Computed values

According to DD-r²SCAN, a vanadium dopant on a Hf site in m-hafnium(IV) oxide (spin-polarized, total moment 0 μB at charge state +1 and 1 μB at charge state 0) (remark: the host also self-traps holes; such barriers missed their lab check, and real ones can be far lower) has a classical capture barrier from the configuration-coordinate curves (hole capture at charge 0) of 0.23 eV and a Marcus capture barrier (hole capture at charge 0) of 0.10 eV.

According to HSE06, the Ti_i defect in beta-trisilicon tetranitride (P63/m) (spin-polarized, total moment 3 μB at charge state +1 and 2 μB at charge state 0) (remark: one charge is never the lowest (negative U); the carrier changes its orbital on the way; from an extrapolated curve; such barriers missed their lab check, and real ones can be far lower) has a classical capture barrier from the configuration-coordinate curves (electron capture at charge +1) of 0.02 eV.

At the DD-r²SCAN level, the Ta_Si defect in zinc blende Si0.5Ge0.5 (F-43m) (atomically ordered alloy, net magnetization 0 μB/cell (q = +1), 1 μB/cell (q = 0), metastable structure at q = +1) (remark: such barriers missed their lab check, and real ones can be far lower) shows a classical capture barrier from the configuration-coordinate curves (hole capture at charge 0) of 0.03 eV and a Marcus capture barrier (hole capture at charge 0) of 0.03 eV.

According to HSE06, the Hg_Si defect in quartz (silicon(IV) oxide) (P3221) (total magnetic moment 0 μB for q = 0 and 1 μB for q = -1, metastable configuration at q = 0) (remark: a lower electronic state was found; such barriers missed their lab check, and real ones can be far lower) has a classical capture barrier from the configuration-coordinate curves (hole capture at charge -1) of 0.82 eV and a Marcus capture barrier (hole capture at charge -1) of 0.25 eV.

At the DD-r²SCAN level, the W_Ga defect in monoclinic gallium sesquioxide (Ga site surrounded by 6 O atoms averaging 2.00 Å away, m_tot(q = +1) = 2 μB, m_tot(q = 0) = 3 μB) (remark: the carrier changes its orbital on the way; such barriers missed their lab check, and real ones can be far lower) shows a classical capture barrier from the configuration-coordinate curves (electron capture at charge +1) of 0.00 eV and a Marcus capture barrier (electron capture at charge +1) of 0.00 eV.

According to HISS, a vacancy of Ga next to a vacancy of O in InGaZnO4 (P2/m) (with its cations ordered, on the O site with 2 Ga + 2 Zn neighbours at a mean 1.99 Å, net spin 1 μB at charge +2 and 2 μB at charge +1, in a metastable form at charge +2) (remark: may be a broken-symmetry spin state; one charge is never the lowest (negative U); such barriers missed their lab check, and real ones can be far lower) has a classical capture barrier from the configuration-coordinate curves (hole capture at charge +1) of 0.02 eV and a Marcus capture barrier (hole capture at charge +1) of 0.02 eV.

At the HISS level, the Ru_Ga defect in α-gallium mononitride (spin-polarized, total moment 1 μB at charge state +2 and 0 μB at charge state +1) (remark: from an extrapolated curve; such barriers missed their lab check, and real ones can be far lower) shows a classical capture barrier from the configuration-coordinate curves (hole capture at charge +1) of 0.00 eV.

At the DD-r²SCAN level, the V_O defect in cubic yttrium sesquioxide (Ia-3) (spin-polarized, total moment 0 μB at charge state 0 and 1 μB at charge state -1) (remark: such barriers missed their lab check, and real ones can be far lower) shows a classical capture barrier from the configuration-coordinate curves (electron capture at charge 0) of 0.00 eV and a Marcus capture barrier (electron capture at charge 0) of 0.00 eV.